the reaction AlH2(acac)* → AlH2* + acac* on Al-terminated Ni2Al3(10-11) (acac: acetylacetonate) was studied in rev-vdW-DF2 (remark: the saddle has no imaginary mode on a rigid slab; the barrier may be far too high, as the path may not begin at the reactant's lowest pose), where its TS Al···O distance (bond cleavage) equals 2.31 angstrom, its total net Bader charge of the adsorbed species in the TS geometry equals -3.01 e and its zero-point vibrational energy correction to the forward reaction barrier equals -0.04 eV.